First-principles data

- amorphous mixed oxide of indium, gallium and zinc in the atomic proportions 2:1:1, O atom (bonded to 2 In and 2 Zn; 3.10 Å from the defect) at an O vacancy holding one H (charge +1; as H on metal; the missing O was bonded to 1 In and 2 Ga; nearest metals Ga at 1.7 Å, Ga at 2.2 Å, In at 2.3 Å, In at 3.0 Å and Zn at 3.4 Å): LAK on r2SCAN geometries (remark: such values missed their lab check; a learned potential made the glass) ¹⁷O NMR quadrupolar coupling parameter C_Q 3.18 MHz